180° polarization domain wall on the (100) plane of orthorhombic Hf0.5Zr0.5O2 (space group No. 29, Pca2_1), with the tetragonal pattern reversed and the polar layers in register, cations ordered in planes that alternate along c; r²SCAN+rVV10; mean Hf bond length in the bulk-like region of a domain 2.144 Å; mean Zr bond length in the bulk-like region of a domain 2.160 Å; average bond length of Hf at the domain wall 2.150 Å; average bond length of Zr at the domain wall 2.169 Å; mean Hf bond length at the transition state for domain-wall motion 2.172 Å; mean Zr bond length at the transition state for domain-wall motion 2.190 Å
hydroxyl-covered monoclinic HfO2(-111) with OH densities of 2.3 nm⁻² (terminal) and 2.3 nm⁻² (bridging), Co atom (bonded to 7 C, and to Hf of the surface) of intact adsorbed CoCp(CO)2, coverage 0.76 per nm²; r²SCAN ΔSCF on r²SCAN+rVV10 geometries (remark: not checked against measurements; a bond of the surface opens; less sure for a transition metal in a compound); core-level Co 2p3/2 binding-energy shift (relative to Co bonded to 7 C in gaseous CoCp(CO)2) -1.33 eV; initial-state part of the Co 2p3/2 shift (relative to Co bonded to 7 C in gaseous CoCp(CO)2) 0.15 eV; final-state (screening) part of the Co 2p3/2 shift (relative to Co bonded to 7 C in gaseous CoCp(CO)2) -1.48 eV
H2S on a-SiO2 with 4.1 F per nm², coverage 0.69 per nm², intact; CCSD(T)-corrected RPA+rSE//r²SCAN+rVV10 (remark: not checked against measurements; one small patch, and a learned potential made the glass; the surface is metastable, as it has a lower form); electronic adsorption energy ΔE_ads, exothermic negative -0.25 eV
bcc Mo(110) / C2/m CuAl(010) junction, listed from the bottom up, matched at 19:2 surface cells, strained by up to 0.6%, each crystal's close-packed rows turned from the last one's by 2°; r²SCAN (remark: an idealized interface); interplanar distance across the Mo/CuAl interface (Mo lower, CuAl upper) 2.26 Å; minimum Mo-Al interatomic distance, lower Mo to upper CuAl 2.62 Å; minimum Mo-Cu interatomic distance, lower Mo to upper CuAl 2.61 Å
otherwise H-covered Si(001)-2×1, reaction Si3H8(g) → Si3H7* + H* (dissociative adsorption) at the two atoms of one dimer (bare Si and bare Si), 2.36 nm² cell; transition-state theory on rev-vdW-DF2//r²SCAN+rVV10 (remark: r2SCAN+rVV10 missed its lab check on barriers); decadic logarithm of the rate of passage over the barrier (s⁻¹ per empty site) starting from gas at 1 Torr and 400 °C 3.3; decadic logarithm of the rate of passage over the barrier (s⁻¹ per empty site) starting from gas at 1 Torr and 600 °C 2.5; decadic logarithm of the rate of passage over the barrier (s⁻¹ per empty site) starting from gas at 1 Torr and 800 °C 2.1; decadic logarithm of the rate of passage over the barrier (s⁻¹ per empty site) starting from gas at 1 Torr and 1000 °C 1.9; log10 of the rate constant (s⁻¹) for reaction from the adsorbed state at 400 °C 11.3; log10 of the rate constant (s⁻¹) for reaction from the adsorbed state at 600 °C 11.5
CH3C(CH)NC(ads) → CH3CCH(ads) + CN(ads) on mixed-terminated (Co/Si) CoSi(100); harmonic transition-state theory on rev-vdW-DF2 (remark: this method missed its lab check on barriers); log10 of the rate constant of the forward reaction in s⁻¹ at 200 °C 3.0; log10 of the rate constant of the forward reaction in s⁻¹ at 300 °C 4.7; log10 of the rate constant of the forward reaction in s⁻¹ at 400 °C 5.9; log10 of the reverse rate coefficient in s⁻¹ per surface site at 300 °C, for unit coverages of the reacting species 7.7
ordered Sc0.125Al0.875N (Cm, no. 8), magnesium at the scandium position, an ordered alloy; HSE06 (remark: not checked against measurements); ZPL energy for electron capture by the 0 charge state 4.52 eV; relaxation energy for electron capture in charge state 0 0.73 eV; mean phonon energy ħω for electron capture at q = 0 74 meV; Huang–Rhys factor (lower bound) for electron capture in the 0 charge state 9.9; classical barrier for nonradiative electron capture in the 0 charge state 4.90 eV; PL band maximum ħω_max for radiative capture of a CBM electron in charge state 0 3.79 eV
InGaZnO4 (amorphous), Ga atom (bonded to 5 O; 3.88 Å from the defect) at interstitial H (charge -1; as H on metal; nearest metals Ga at 1.6 Å, Zn at 1.8 Å, Ga at 2.9 Å, In at 3.0 Å and Ga at 3.2 Å); r²SCAN (remark: such values missed their lab check; a learned potential made the glass; usually not the lowest form at this charge; the sign means little, as η is near 1); ⁷¹Ga C_Q 10.1 MHz; quadrupolar asymmetry parameter ηQ 0.99
a 6-atom Ta cluster on monolayer WS2, lowest form found, unreacted with the surface; rev-vdW-DF2 (remark: the same calculation in r2SCAN+rVV10 missed its lab check; rests on an intact structure that is metastable against reacting with the surface); average adatom–adatom binding energy per atom of the cluster, isolated-adatom reference (positive = attractive) 3.49 eV; E_detach (one atom to an isolated adatom) 4.96 eV; energy per atom above the bulk-metal reference 2.52 eV; Eb/n relative to isolated gas-phase atoms (positive = bound) 5.73 eV; ΔE of fission into supported clusters of size 3 and 3 5.68 eV
unsupported 8-cation-layer (010) slab cleaved from ferroelectric o-Hf0.5Zr0.5O2 (Pca21), polar axis c, Hf and Zr in alternate planes, bare; r²SCAN+rVV10 (remark: not checked against measurements); relative polar displacement (film center/bulk, along P_bulk) 106 %; modulus of the in-plane polar displacement uIP (cations relative to anions, slab centre) 0.307 Å; out-of-plane cation–anion polar displacement magnitude δ⊥ at the film center 0.000 Å
MeOH adsorbed on β-Si3N4(0001) with 6.0 OH and 6.0 NH per nm², coverage 0.67 per nm², intact; HSE06-D3//r²SCAN+rVV10 (remark: not checked against measurements; the surface is metastable, as it has a lower form); electronic adsorption energy ΔE_ads, exothermic negative -0.67 eV
S-covered Ir(111) at a coverage of 3.9 S atoms/nm², starting from the clean surface, 0.76 nm² cell; r²SCAN+rVV10; average Bader charge of added S at an fcc hollow site, bonded to 3 Ir -0.26 e; average S-Ir bond length for added S at an fcc hollow site bonded to 3 Ir 2.300 Å
amorphous TiO2 with 4.1 OH/nm², reaction MoCl5 → MoCl4* + Cl* at a full inhibitor layer of acetylacetone (enol) (bound by Hacac + OH* → C5H7O2* + H2O; 2.0 per nm²), less one molecule per cell,, 1.46 nm² cell, gas at 10 Pa; transition-state theory on r²SCAN+rVV10 (remark: not checked against measurements; from a constrained structure, not a true saddle; one patch of a glass that a learned potential made; the true top may be higher; with estimated vibrations); log10 of the first-order pre-exponential factor for reaction of the adsorbed species in s⁻¹ at 400 °C 11.9; log10 of the rate constant from the adsorbed state in s⁻¹ at 400 °C 6.8
C2H2 adsorbate on the Hf/N-terminated HfN(100) facet; r²SCAN+rVV10//rev-vdW-DF2 (remark: the same calculation in rev-vdW-DF2 missed its lab check; the program warned about an electronic state); adsorbate binding energy (negative = attractive) -2.25 eV; formation energy with CH4(g) and H2(g) as reference states 2.66 eV
gaseous Mg(NH2)(NEt2)⁺, doublet, cation of: amido(diethylamido)magnesium; ωB97X-D3(BJ); stockholder (Hirshfeld) charge on Mg 0.75 e; net Hirshfeld charge on the amido (NH2) group -0.29 e; stockholder (Hirshfeld) charge of the diethylamido ligand 0.54 e; Hirshfeld spin population on the Mg atom 0.03; Hirshfeld spin population of the amido group 0.01; Hirshfeld spin population on the NEt2 ligand 0.96
the reaction Ru(acac)2(CO)2* + H* → Ru(acac)(CO)2* + Hacac* on Ru(0001) precovered with 5.0 H per nm², 1.59 nm² cell, Hacac: acetylacetone (enol), acac: acetylacetonate; r²SCAN+rVV10//rev-vdW-DF2 (remark: the same calculation in rev-vdW-DF2 missed its lab check on clean surfaces' barriers; the search may have missed a lower arrangement of the layer; only an estimate, as no saddle converged); ΔE‡ from the separately adsorbed reactants 1.57 eV